| formula | space group | system | method | remark | result |
|---|---|---|---|---|---|
| LaSnPb2 | P4/mmm | - | DFT (r2SCAN) | doubtful | density of states within about 0.4 eV of the Fermi level 0.534 states/eV per atom |
| Li₈Cd₄SnPd₃ | Pm-3m | - | DFT (PBEsol) | - | density of states within about 0.4 eV of the Fermi level 0.264 states/eV per atom; energy of mixing from Li2CdPd and Li2CdSn in the Fm-3m structure 11.04 meV/atom |
| SnC | C2/m | - | rev-vdW-DF2 | - | density of states within about 0.4 eV of the Fermi level 0.151 states/eV per atom |
| GaSn₁₅Ge₁₆ | I-43m | - | PW91 | doubtful | density of states within about 0.4 eV of the Fermi level 0.117 states/eV per atom |
| HfZr4C2N3 | Cm | F substituting for C (site 1 of 2), 1 in 6 | DFT (PBEsol) | - | density of states within about 0.4 eV of the Fermi level 0.273 states/eV per atom |
| PtZn₂ | Fm-3m | gold replacing platinum, 1/8 substitution | DFT (PBE) | - | density of states within about 0.4 eV of the Fermi level 0.325 states/eV per atom |
| Mo₃Si₅C₈ | P3m1 | nitrogen replacing carbon (site 4 of 8), 4.17% N substitution | DFT (r2SCAN) | - | density of states within about 0.4 eV of the Fermi level 0.377 states/eV per atom |
| Co4SiGe | Pmc21 | - | DFT (PBE) | - | density of states within about 0.4 eV of the Fermi level 0.910 states/eV per atom; spin polarisation near the Fermi level -20.26 %; largest spin moment on one atom 0.731 μB |
| HfWO₄ | F222 | - | DFT (r2SCAN) | - | density of states within about 0.4 eV of the Fermi level 0.445 states/eV per atom |
| Si2CGe | P3m1 | - | DFT (PBEsol) | - | density of states within about 0.4 eV of the Fermi level 0.236 states/eV per atom |
| ordered W₀.₆Mo₀.₄N | P-6m2 | neutral molybdenum vacancy, simulation box of 40 atoms | DFT (PBE) | - | density of states within about 0.4 eV of the Fermi level 0.479 states/eV per atom |
| NbWMo | P3m1 | neutral antisite tungsten on the niobium sublattice, simulation box of 27 atoms | DFT (PBEsol) | - | density of states within about 0.4 eV of the Fermi level 0.486 states/eV per atom |
| ordered Ta₀.₅Nb₀.₅Al₃ | P4/mmm | - | DFT (PBE) | - | density of states within about 0.4 eV of the Fermi level 0.168 states/eV per atom |
| PtInGa | F-43m | neutral antisite platinum on the indium sublattice, simulation box of 24 atoms | DFT (PBEsol) | - | density of states within about 0.4 eV of the Fermi level 0.352 states/eV per atom |
| LiLaIn₃Ga₃ | P-4m2 | - | DFT (PBE) | - | density of states within about 0.4 eV of the Fermi level 0.430 states/eV per atom |
| Ti₂InN MAX phase | - | neutral titanium vacancy, simulation box of 32 atoms | DFT (r2SCAN) | - | density of states within about 0.4 eV of the Fermi level 0.444 states/eV per atom |
| MnB₂ | P6/mmm | zirconium replacing manganese, 1/8 substitution | DFT (PBE) | - | density of states within about 0.4 eV of the Fermi level 0.334 states/eV per atom; spin polarisation near the Fermi level -5.35 %; net spin moment of the cell 2.76 μB; largest spin moment on one atom 2.288 μB |
| YB2C2 | P4/mbm | - | DFT (PBE) | - | density of states within about 0.4 eV of the Fermi level 0.173 states/eV per atom |
| WMoCuAl₅ | P4/mmm | - | optB86b-vdW | - | density of states within about 0.4 eV of the Fermi level 0.184 states/eV per atom |
| Re₄As₆S₃ | R3m | vanadium replacing rhenium (next to 3 As, 3 Re and 3 S), 1/8 substitution | DFT (LDA) | - | density of states within about 0.4 eV of the Fermi level 0.300 states/eV per atom |
| WGe | P2₁3 | phosphorus replacing germanium, 25% P substitution | DFT (PBE) | - | density of states within about 0.4 eV of the Fermi level 0.603 states/eV per atom |
| ThRh₂Si₂ | I4/mmm | - | DFT (r2SCAN) | - | density of states within about 0.4 eV of the Fermi level 0.496 states/eV per atom |
| ordered W₀.₅Mo₀.₅Si₂ | Cmmm | neutral molybdenum vacancy, simulation box of 36 atoms | DFT (r2SCAN) | - | density of states within about 0.4 eV of the Fermi level 0.103 states/eV per atom |
| Fe5Co2Pt2Ni | P4/mmm | - | DFT (PBEsol) | - | density of states within about 0.4 eV of the Fermi level 0.882 states/eV per atom; spin polarisation near the Fermi level -48.79 %; largest spin moment on one atom 2.747 μB |